B3PW91 predicts that Pb2H2Cl4 (P21/c) has a calculated smallest direct gap of 2.363 eV.

r²SCAN predicts that trigonal Y2NOCl (No. 156) has a calculated smallest direct gap of 3.330 eV.

PBE0 predicts that trigonal ZrSnS2Se2 (No. 164) has a calculated smallest direct gap of 2.728 eV.

HISS gives rhombohedral SnWS3Se (No. 160) a calculated smallest direct gap of 1.550 eV.